First-principles data

- HfZr3Al12 (Amm2): PBE energy of formation -0.47 eV/atom
- HfPtS4 (P2/m), sheet, 3 layers: PBE+D3(BJ) mean distance to the nearest neighbour 2.431 Å, height between the outermost atoms 14.28 Å, mean spacing of the layers 5.611 Å
- CdInAlO4 (R3m), neutral Cd vacancy, 28-atom cell, from the pure elements: AM05 (remark: doubtful: it includes the strain energy of another functional's geometry) defect formation energy 4.98 eV
- rhombohedral ordered Sn1.5Ge1.5N4 (R3, no. 146), neutral O interstitial defect, 28-atom simulation cell, with respect to the elemental phases: MACE-MPA-0 (machine-learned potential) defect formation energy -0.32 eV
- orthorhombic Ni2CuSn (Ama2, no. 40), (100) facet, 6.4 Å thick: PBE density of states within about 0.2 eV of the Fermi level 0.672 states/eV per atom
- PtNiAl2 (Pmmm), (110) surface, 6.4 Å film: PBEsol work function 4.67 eV
- hexagonal ordered NiP0.5As0.5 (P-6m2, no. 187): MS2 (remark: doubtful: it includes the strain energy of another functional's geometry) energy of formation -0.31 eV/atom
- tetragonal BiOI (P4/nmm), sheet, 3 layers: r2SCAN+rVV10 electron affinity 4.74 eV